Simulation summary

r²SCAN predicts that slip by 1/3[-12-10] on (10-10) in AlN (space group P63mc) (between atomic planes 1.79 Å apart, with 2×10²⁰ free electrons per cm³) has a Burgers vector magnitude of the slip of 3.107 Å.